| Crystal | Space group | Case | Functional | Remark | Result |
|---|---|---|---|---|---|
| Hf6Al3Ge4Si3Te2 | I-4m2 | - | r2SCAN+rVV10 | - | density 8.91 g/cm^3; energy above the convex hull of competing phases 78 meV atom⁻¹; atomization energy per atom 5.42 eV atom⁻¹; electronic DOS g(EF) 0.29 per eV per atom |
| orthorhombic LiSr4AgAs2Te2 | Pmmn | - | r²SCAN | - | r2SCAN-calculated ε_inf 7.33 |
| Yb4Mg2Sb2S3 | P-3m1 | (01-13) surface | r2SCAN+rVV10 | - | surface formation energy 0.57 J/m2 |
| orthorhombic Y3Pd3Ga8 | Immm | (001)-oriented surface | RPBE | on (001), nearest to Ga | RPBE energy of H2 fragments coadsorbed on neighboring sites -0.22 eV |
| orthorhombic CaYAlGeO6 | Ibca | - | HSE06 | - | calculated band-gap energy 5.43 eV |
| rhombohedral Bi6TiO14 | R32 | - | r²SCAN | - | net spin moment 0.00 μB/atom |
| triclinic CsTa8Te12 | P-1 | - | r2SCAN+rVV10 | - | bulk modulus 20 GPa |
| Ca5Ga6O14 | Cc | - | r²SCAN | - | ΔHf -2.49 eV atom⁻¹ |
| monoclinic LiCu3AlSbO6 | C2 | - | HSE06 | - | calculated band-gap energy 2.49 eV |
| monoclinic InSb3Te6 | P21/m | - | HSE06+D3 | - | ΔHf -0.10 eV atom⁻¹ |
| tetragonal HfOs2Al2 | I4/mmm | (001)-oriented surface, sites: 1 | the study of adsorption in the RPA (on RPBE's orbitals and r2SCAN's structures) | - | adsorption energy ΔE_ads of H at the random-phase approximation (RPA) level -0.42 eV |
| orthorhombic Fe2NiAl3 | Pmmm | - | r²SCAN | - | density 5.60 g/cm^3; energy above the convex hull of competing phases 44 meV atom⁻¹; atomization energy per atom 4.49 eV atom⁻¹; electronic DOS g(EF) 0.39 per eV per atom |
| rhombohedral BiInSe3 | R3m | - | HSE06 with spin-orbit coupling | - | offset of the lowest direct bandgap above the fundamental bandgap (HSE06 hybrid functional with spin–orbit interaction) 0.06 eV; HSE06 band gap reduction due to spin-orbit coupling 0.57 eV |
| monoclinic MnCo5Pt4 | C2 | - | r²SCAN | - | density 14.25 g/cm^3; energy above the convex hull of competing phases 60 meV atom⁻¹; atomization energy per atom 5.16 eV atom⁻¹; electronic DOS g(EF) 0.53 per eV per atom |
| orthorhombic La2PdGa | Pmmn | interstitial hydrogen | r²SCAN | - | H binding energy (one added atom) 0.90 eV; volume change on inserting one H atom 1.5 Å^3; change in total magnetic moment of the cell on adding one H atom 0.00 Bohr magnetons |
| orthorhombic Al3AsS3 | Cmc21 | - | r2SCAN+rVV10 | - | net spin moment 0.00 μB/atom |